First-principles data

RbKPb2P2 (P3m1)
functional: DFT (PBEsol)
remark: doubtful
static dielectric constant: 13.4

PbAs (C2/m, no. 12)
functional: r2SCAN+rVV10
lattice constant a: 16.55 Å
lattice constant b: 4.304 Å
lattice constant c: 10.23 Å
density: 7.810 g/cm³
mean distance to the nearest neighbour: 2.623 Å
β of the conventional cell: 98.92 °

rocksalt CdSe
functional: rev-vdW-DF2
longitudinal speed of sound in a polycrystal: 3.907 km/s
transverse speed of sound in a polycrystal: 2.070 km/s
elastic Debye temperature: 241.7 K
experiment: CdSe (P63mc): longitudinal speed of sound 3.86 km/s (300 K), transverse speed of sound 1.54 km/s (300 K), Debye temperature 181 K

SnCuNS (R$\bar{3}$m, no. 166)
functional: DFT (PBEsol)
density of states within about 0.2 eV of the Fermi level: 0.297 states/eV per atom

MgSn$_{2}$O$_{3}$ (Pmn2$_{1}$, no. 31), (001) plane strained biaxially by +1%
functional: PET-OMAD-S (machine-learned potential)
energy relative to the unstrained cell: 0.907 meV/atom
mean in-plane stress, positive in tension: 0.582 GPa

Al$_{2}$Ga$_{3}$InN$_{6}$ (C222, no. 21), (001) plane strained biaxially by -3%
functional: r2SCAN meta-GGA
lowest optical phonon at the zone centre (negative if imaginary): 153.8 cm⁻¹
mean electronic relative permittivity: 5.218
long-wavelength refractive index (mean over directions): 2.284

NiPt$_{3}$MnFe (P4mm, no. 99), P = 6 GPa
functional: r2SCAN meta-GGA
remark: not the ground state
density of states within about 0.2 eV of the Fermi level: 0.817 states/eV per atom
spin polarisation near the Fermi level: -51.65 %
largest spin moment on one atom: 3.803 μB

ZnBaO$_{2}$ (P3$_{1}$21, no. 152), under uniaxial strain of -1% in the [0001] direction
functional: HSE06 hybrid DFT
calculated smallest direct gap: 4.019 eV
energy relative to the unstrained cell: 0.525 meV/atom
uniaxial stress, positive in tension: -0.905 GPa

VCr7 (I4/mmm), at 6 GPa
functional: r2SCAN+SOC
density of states within about 0.2 eV of the Fermi level: 0.532 states/eV per atom

C6Cl4O2 (P21/c), -1.5% biaxial strain in the (001) plane
functional: HSE06+D3
calculated band gap: 2.54 eV

Sr2SnF8 (C2/m)
functional: PET-MAD-S 1.6+D3(BJ) (machine-learned potential)
volume: 15.7 Å³ per atom

Ga$_{4}$Nb$_{3}$Ti (Pmm2, no. 25)
functional: PET-OMat-S (machine-learned potential)
lowest optical phonon at the zone centre (negative if imaginary): 51.40 cm⁻¹